At the r2SCAN meta-GGA level, NaSnAs (P63mc, #186) shows a mean atomic volume of 27.3 Å³ per atom.

At the PBEsol+DMFT at 600 K with U = 7 eV and a fixed double counting, paramagnetic level, Co8NiPd (P4/m) (u: 7.0, double counting: fixed, bands: pbesol, kelvin: 600) shows a calculated paramagnetic-phase band gap from dynamical mean-field theory of 0.0 eV, a correlation-induced mass enhancement calculated with DMFT of 4.09, a coefficient of the T-linear electronic heat capacity per formula unit in DMFT of 431.3 mJ/(mol K²), a largest dynamically screened local magnetic moment along a single axis in the paramagnetic phase (DMFT) of 1.31 Bohr magnetons and a largest equal-time local moment along one axis in DMFT of 1.78 Bohr magnetons.

According to r2SCAN meta-GGA, Li3CuBeS3 (Cm, #8) has a theoretical density of 2.56 g/cm³, a signed distance to the hull of all other phases (positive above) of 84 meV per atom and a cohesion energy of 3.77 eV atom⁻¹.

At the r2SCAN meta-GGA level, MoRh8 (I4/mmm, #139) shows a mean atomic volume of 13.9 Å³ per atom.

According to r²SCAN+U+rVV10, Fr4MnCl6 (R-3c, #167) has a mean atomic volume of 36.3 Å³ per atom.

At the classical Monte Carlo in a field (on HSE06's couplings and r²SCAN+U's moments) level, CaNiO2 (Fd-3m) (couplings: orders-hse06, transition: Curie, tesla: 5) shows a maximum magnetic entropy change for a field change of 5 T of 16.2 J/(kg K) and a maximum magnetocaloric entropy change per unit volume at 5 T of 79 mJ/(cm³ K).

At the HSE06 hybrid DFT level, NiFe2O4 (I212121) shows a calculated bandgap energy of 3.02 eV.

According to r²SCAN+U, V3O5 (P-1) has a theoretical density of 4.69 g/cm³ and a signed distance to the hull of all other phases (positive above) of -10 meV per atom. Measurements on V3O5 (P2/c) find a density of 4.73 g/cm³.

At the r²SCAN+rVV10 level, GaNbWS5 (P-1, #2) shows a theoretical density of 5.77 g/cm³, a signed distance to the hull of all other phases (positive above) of 63 meV per atom, a cohesion energy of 5.16 eV atom⁻¹ and a Fermi-level density of states of 0.08 per eV per atom.

At the r2SCAN meta-GGA level, the (0 1 0) face of La3Mg4Sb5O21 (P1, #1) (remark: may be polar) shows a specific surface energy of 1.35 J/m^2.

According to r²SCAN+rVV10, ZnB4Sb3 (P1, #1) has a theoretical density of 5.49 g/cm³, a signed distance to the hull of all other phases (positive above) of 80 meV per atom, a cohesion energy of 4.35 eV atom⁻¹ and a Fermi-level density of states of 0.12 per eV per atom.

According to r²SCAN+rVV10, FeGeS2 (C222, #21) has a magnetic moment per atom of 0.00 Bohr magnetons per atom.

At the r2SCAN meta-GGA level, Ti6Sn5 (P63/mmc, #194) (remark: the magnetic order is undecided) shows a magnetic moment per atom of 0.00 Bohr magnetons per atom.

At the r2SCAN meta-GGA level, LiSiBO4 (R3, #146) shows a theoretical density of 2.82 g/cm³, a signed distance to the hull of all other phases (positive above) of 28 meV per atom and a cohesion energy of 6.14 eV atom⁻¹.

At the r2SCAN meta-GGA level, elemental bismuth (P21/m, #11) shows a formation energy per atom of 0.03 eV atom⁻¹.

According to r²SCAN+U+rVV10, MnFeO2(OH) (Cmc21, #36) has a maximum magnetic moment on an individual atom of 4.19 Bohr magnetons, a Js of 0.00 T and a FM stabilisation energy against the most favourable competing order of -150 meV per magnetic atom.